Computed values

At the r2SCAN+rVV10 level, monoclinic Ga₂TeS₂ (Cc) shows a 1D u_rms(Ga) at 0 K of 0.045 Å, a 1D u_rms(Te) at 0 K of 0.039 Å and a 1D u_rms(S) at 0 K of 0.057 Å.
At the r2SCAN level, PbTeO3 (P41) shows a 1D u_rms(Pb) at 0 K of 0.037 Å, a 1D u_rms(Te) at 0 K of 0.036 Å and a 1D u_rms(O) at 0 K of 0.067 Å.
At the r2SCAN level, tetragonal In₅GaS₈ (indium gallium sulfide) (I4̄) shows a 1D u_rms(In) at 0 K of 0.045 Å, a 1D u_rms(Ga) at 0 K of 0.048 Å and a 1D u_rms(S) at 0 K of 0.058 Å.
According to r2SCAN, orthorhombic TmAgSe₂ (thulium silver selenide) (P2₁2₁2₁) has a 1D u_rms(Ag) at 0 K of 0.054 Å, a 1D u_rms(Tm) at 0 K of 0.036 Å and a 1D u_rms(Se) at 0 K of 0.043 Å.